First-principles data

Q: What does r2SCAN molecular dynamics give for the recoil ejection of Hf from the surface of monoclinic HfO<sub>2</sub>(-111), initially bare, with 0.8 HF per nm² added (kick along the outward normal to the Hf atom, which has 6 Hf-O and 1 Hf-F bonds to the surface and lies 1.71 Å below the highest atom, 1.31 nm² cell at 0 K, one trajectory after a recoil of 25.3 eV, the departing fragment being the kicked atoms with any ligands that hung on them, less any that have broken away)?
A: The vertical rise of the escaping fragment at 113.43 fs is 3.51 Å, the vertical rise of the escaping fragment at 146.25 fs is 4.02 Å, the vertical rise of the escaping fragment at 177.22 fs is 4.51 Å, the vertical rise of the escaping fragment at 206.95 fs is 5.02 Å and the vertical rise of the escaping fragment at 241.94 fs is 5.50 Å.

Task: estimate the r2SCAN molecular dynamics result for the recoil ejection of Al2Cl6 from the surface of initially bare Al(111), then modified (added Cl: 14.5 per nm²) (kick along the outward normal to the group Al2Cl6 as a whole, which has 1 Al-Cl bond to the surface and whose Al lies 1.21 Å below the highest atom, 0.83 nm² cell at 0 K, one trajectory after a recoil of 4.544 eV, the departing fragment being the kicked atoms with any ligands that hung on them, less any that have broken away) (remark: the fragment may still share charge with the slab where its flight was stopped).
Answer: vertical rise of the escaping fragment at 268.88 fs 3.54 Å, vertical rise of the escaping fragment at 315.63 fs 4.01 Å and vertical rise of the escaping fragment at 366.27 fs 4.51 Å

Q: What does r2SCAN molecular dynamics give for the recoil ejection of SiF2(NH2)(NH3) from the surface of reconstructed NH<sub>2</sub>,NH-terminated amorphous Si<sub>3</sub>N<sub>4</sub> after addition of HF at 6.9 per nm² (kick along the outward normal to the group fragment of 1 Si, 2 F, 2 N and 5 H as a whole, which has 1 Si-N bond to the surface and whose Si lies 1.24 Å below the highest atom, 1.16 nm² cell at 0 K, one trajectory after a recoil of 7.98 eV, the departing fragment being the kicked atoms with any ligands that hung on them, less any that have broken away) (remark: may be off, as the trajectory didn't conserve energy well; a learned potential made the glass)?
A: The vertical rise of the escaping fragment at 13.3 fs is 0.50 Å, the vertical rise of the escaping fragment at 29.8 fs is 1.04 Å, the vertical rise of the escaping fragment at 49.3 fs is 1.52 Å, the vertical rise of the escaping fragment at 79.3 fs is 2.00 Å, the vertical rise of the escaping fragment at 147.06 fs is 2.50 Å and the vertical rise of the escaping fragment at 243.02 fs is 3.00 Å.

Q: What does r2SCAN molecular dynamics give for the recoil ejection of ZnCl from the surface of initially bare wurtzite ZnO(10-10), then modified (O replaced by 2 Cl: 0.7 per nm²) (kick along the outward normal to the group ZnCl as a whole with ligands that it shared with its neighbours, which has 2 Zn-O, 1 Zn-Cl and 1 Cl-Zn bonds to the surface and whose Zn lies 1.71 Å below the highest atom, 1.34 nm² cell at 0 K, one trajectory after a recoil of 7.225 eV, the departing fragment being the kicked atoms with any ligands that hung on them, less any that have broken away) (remark: may be off, as the trajectory didn't conserve energy well)?
A: The vertical rise of the escaping fragment at 202.6 fs is 3.52 Å and the vertical rise of the escaping fragment at 271.6 fs is 4.03 Å.